Simulation summary

[GGA-PBE] Al4Ga2AsPSb4 in P3m1, #156: energy of mixing from GaAl2PSb2 and GaAl2AsSb2 in the P3m1 structure = -0.598 meV/atom